Calculated properties

LaY7O8H8 in P4mm; DFT-PBE; ρ 4.785 g/cm3; average distance from each atom to its closest neighbor 2.291 angstrom; unit cell dimension a 7.614 angstrom; cell parameter along the c axis 5.371 angstrom; average distance between La and its 8 nearest neighbours 2.408 angstrom; average distance between Y and its 8 nearest neighbours 2.327 angstrom
CsRbPb2Sn2O7 in P3; DFT-PBEsol; ρ 5.687 g/cm3; average distance from each atom to its closest neighbor 2.159 angstrom; unit cell dimension a 6.172 angstrom; cell parameter along the c axis 8.694 angstrom; average distance between Cs and its 9 nearest neighbours 3.200 angstrom; average distance between Rb and its 9 nearest neighbours 3.183 angstrom
SrPbNb2O6 in Fm-3m; DFT (r2SCAN); ρ 7.218 g/cm3; average distance from each atom to its closest neighbor 2.192 angstrom; unit cell dimension a 8.096 angstrom; average distance between Pb and its 12 nearest neighbours 2.862 angstrom; average distance between Sr and its 12 nearest neighbours 2.862 angstrom
Al5GaN6 in C2/m; DFT-PBEsol; ρ 4.716 g/cm3; average distance from each atom to its closest neighbor 2.027 angstrom; unit cell dimension a 14.98 angstrom; b 2.883 angstrom; cell parameter along the c axis 4.993 angstrom; angle β between the conventional lattice vectors a and c 109.5 °
Ga6Al5InAs3Sb9 in Cm; DFT (r2SCAN); ρ 4.928 g/cm3; average distance from each atom to its closest neighbor 2.588 angstrom; unit cell dimension a 7.430 angstrom; b 12.87 angstrom; cell parameter along the c axis 14.24 angstrom; angle β between the conventional lattice vectors a and c 100.0 °
Tl3Al3Se5Te in Cm; r2SCAN+D3(BJ); ρ 5.842 g/cm3; average distance from each atom to its closest neighbor 2.498 angstrom; unit cell dimension a 20.42 angstrom; b 3.957 angstrom; cell parameter along the c axis 9.614 angstrom; angle β between the conventional lattice vectors a and c 117.1 °
Cs2Ga2Cl3F3 in R3m; DFT-PBE; ρ 3.772 g/cm3; average distance from each atom to its closest neighbor 2.462 angstrom; unit cell dimension a 7.137 angstrom; cell parameter along the c axis 17.02 angstrom; average distance between Ga and its 3 nearest neighbours 2.365 angstrom
Ti3ZrS8 in P2/m; PBE+D3(BJ); ρ 3.599 g/cm3; average distance from each atom to its closest neighbor 2.433 angstrom; unit cell dimension a 5.951 angstrom; b 3.436 angstrom; cell parameter along the c axis 11.08 angstrom; angle β between the conventional lattice vectors a and c 90.10 °
In5GaAsP2Sb3 in Pm; DFT-PBEsol; ρ 5.408 g/cm3; average distance from each atom to its closest neighbor 2.606 angstrom; unit cell dimension a 7.574 angstrom; b 4.342 angstrom; cell parameter along the c axis 10.70 angstrom; angle β between the conventional lattice vectors a and c 90.08 °
HfSi2N4 in Cc; DFT-PBE; ρ 6.321 g/cm3; average distance from each atom to its closest neighbor 1.769 angstrom; unit cell dimension a 6.270 angstrom; b 9.691 angstrom; cell parameter along the c axis 5.725 angstrom; angle β between the conventional lattice vectors a and c 118.6 °
Ge2Sc2SeTe4 in Cm; DFT-PBEsol; ρ 5.625 g/cm3; average distance from each atom to its closest neighbor 2.754 angstrom; unit cell dimension a 12.85 angstrom; b 5.777 angstrom; cell parameter along the c axis 9.168 angstrom; angle β between the conventional lattice vectors a and c 134.3 °
ZrSc2Ru3P3 in Amm2; DFT-PBE; ρ 7.026 g/cm3; average distance from each atom to its closest neighbor 2.537 angstrom; unit cell dimension a 3.689 angstrom; b 11.29 angstrom; cell parameter along the c axis 6.554 angstrom; average distance between Sc and its 11 nearest neighbours 2.840 angstrom
Cs2ZnCl4 in P21/m; DFT-PBEsol; ρ 3.414 g/cm3; average distance from each atom to its closest neighbor 2.593 angstrom; unit cell dimension a 6.993 angstrom; b 7.201 angstrom; cell parameter along the c axis 9.714 angstrom; angle β between the conventional lattice vectors a and c 109.8 °; vs measured: Cs2ZnCl4 (Pnma): density = 3.329 g/cm³ (pycnometry)
In2B4N3P3 in Cm; DFT-PBEsol; ρ 4.824 g/cm3; average distance from each atom to its closest neighbor 1.774 angstrom; unit cell dimension a 11.97 angstrom; b 2.875 angstrom; cell parameter along the c axis 8.211 angstrom; angle β between the conventional lattice vectors a and c 96.21 °
Hf3Ge3N4O6 in Amm2; DFT-PBEsol; ρ 7.517 g/cm3; average distance from each atom to its closest neighbor 1.953 angstrom; unit cell dimension a 10.26 angstrom; b 3.817 angstrom; cell parameter along the c axis 10.22 angstrom; average distance between Hf and its 6 nearest neighbours 2.116 angstrom
TaNb2Ge6 in C222; DFT-PBE; ρ 9.032 g/cm3; average distance from each atom to its closest neighbor 2.684 angstrom; unit cell dimension a 5.001 angstrom; b 8.661 angstrom; cell parameter along the c axis 6.812 angstrom; average distance between Ta and its 10 nearest neighbours 2.813 angstrom
InAl2GaO6 in R3; DFT-PBE; ρ 5.492 g/cm3; average distance from each atom to its closest neighbor 1.939 angstrom; unit cell dimension a 5.081 angstrom; cell parameter along the c axis 13.57 angstrom; average distance between Al and its 6 nearest neighbours 1.961 angstrom; average distance between Ga and its 6 nearest neighbours 2.034 angstrom
LiZn5 in P-62m; DFT-PBE; ρ 6.327 g/cm3; average distance from each atom to its closest neighbor 2.701 angstrom; unit cell dimension a 4.829 angstrom; cell parameter along the c axis 4.338 angstrom; average distance between Li and its 12 nearest neighbours 2.744 angstrom; average distance between Zn and its 12 nearest neighbours 2.745 angstrom
Ti6VW3Si6 in P312; DFT (r2SCAN); ρ 7.372 g/cm3; average distance from each atom to its closest neighbor 2.536 angstrom; unit cell dimension a 7.371 angstrom; cell parameter along the c axis 5.066 angstrom; average distance between V and its 8 nearest neighbours 2.555 angstrom; average distance between W and its 8 nearest neighbours 2.588 angstrom
KNaTaNbO6 in Pmm2; DFT-PBE; ρ 5.547 g/cm3; average distance from each atom to its closest neighbor 2.098 angstrom; unit cell dimension a 5.641 angstrom; b 5.643 angstrom; cell parameter along the c axis 4.062 angstrom; average distance between K and its 12 nearest neighbours 2.847 angstrom
TlIn3S4 in I-42m; DFT (r2SCAN); ρ 5.427 g/cm3; average distance from each atom to its closest neighbor 2.713 angstrom; unit cell dimension a 7.852 angstrom; cell parameter along the c axis 6.720 angstrom; average distance between Tl and its 4 nearest neighbours 2.576 angstrom; average distance between In and its 4 nearest neighbours 3.052 angstrom
ordered LiBr0.25Cl0.75 in Pm-3m; DFT-PBE; ρ 2.463 g/cm3; average distance from each atom to its closest neighbor 2.622 angstrom; unit cell dimension a 5.245 angstrom; average distance between Cl and its 6 nearest neighbours 2.622 angstrom; average distance between Br and its 6 nearest neighbours 2.622 angstrom
Al7P3SbAs3 in P1; DFT-PBE; ρ 3.221 g/cm3; average distance from each atom to its closest neighbor 2.430 angstrom; unit cell dimension a 5.704 angstrom; b 6.975 angstrom; cell parameter along the c axis 9.014 angstrom; average distance between As and its 4 nearest neighbours 2.485 angstrom
Y4CaCdSe8 in F-43m; DFT-PBEsol; ρ 4.687 g/cm3; average distance from each atom to its closest neighbor 2.741 angstrom; unit cell dimension a 11.73 angstrom; average distance between Ca and its 4 nearest neighbours 2.759 angstrom; average distance between Cd and its 4 nearest neighbours 2.668 angstrom
CuAu-ordered GaAs0.5P0.5; DFT-PBE; ρ 4.581 g/cm3; average distance from each atom to its closest neighbor 2.421 angstrom; average distance between As and its 4 nearest neighbours 2.465 angstrom; average distance between P and its 4 nearest neighbours 2.405 angstrom
In9Al2GaSe12 in P31m; PBE+D3(BJ); ρ 5.207 g/cm3; average distance from each atom to its closest neighbor 2.604 angstrom; unit cell dimension a 6.835 angstrom; cell parameter along the c axis 16.59 angstrom; average distance between Ga and its 4 nearest neighbours 2.588 angstrom; average distance between Al and its 4 nearest neighbours 2.535 angstrom
Mg3ZnSi4O12 in C2; DFT-PBEsol; ρ 2.613 g/cm3; average distance from each atom to its closest neighbor 1.688 angstrom; unit cell dimension a 10.95 angstrom; b 10.84 angstrom; cell parameter along the c axis 5.480 angstrom; angle β between the conventional lattice vectors a and c 120.0 °
Al3P2As in Cm; DFT-PBEsol; ρ 2.830 g/cm3; average distance from each atom to its closest neighbor 2.385 angstrom; unit cell dimension a 14.53 angstrom; b 3.916 angstrom; cell parameter along the c axis 9.337 angstrom; angle β between the conventional lattice vectors a and c 105.7 °
ordered GaAs0.75P0.25 in P-43m; DFT-PBE; ρ 4.830 g/cm3; average distance from each atom to its closest neighbor 2.438 angstrom; unit cell dimension a 5.686 angstrom; average distance between As and its 4 nearest neighbours 2.478 angstrom; average distance between P and its 4 nearest neighbours 2.415 angstrom
SnHf2TiO8 in P3m1; DFT-PBEsol; ρ 3.212 g/cm3; average distance from each atom to its closest neighbor 1.872 angstrom; unit cell dimension a 6.198 angstrom; cell parameter along the c axis 10.12 angstrom; average distance between Hf and its 4 nearest neighbours 1.928 angstrom; average distance between Ti and its 4 nearest neighbours 1.814 angstrom
Ba2SrSnHf4O12 in I4/mmm; DFT-PBE; ρ 7.963 g/cm3; average distance from each atom to its closest neighbor 2.248 angstrom; unit cell dimension a 5.892 angstrom; cell parameter along the c axis 16.66 angstrom; average distance between Sr and its 12 nearest neighbours 2.924 angstrom; average distance between Sn and its 12 nearest neighbours 2.937 angstrom
Li3Al2GaO6 in C2/m; DFT-PBEsol; ρ 3.998 g/cm3; average distance from each atom to its closest neighbor 1.966 angstrom; unit cell dimension a 4.923 angstrom; b 8.526 angstrom; cell parameter along the c axis 5.035 angstrom; angle β between the conventional lattice vectors a and c 109.0 °